SrMgCdN2 (I4mm, no. 107), lattice parameters set to SrMgZnN2 values
functional: r²SCAN
minimum optical phonon frequency ω_min at the Γ point (imaginary modes negative): -228.1 1/cm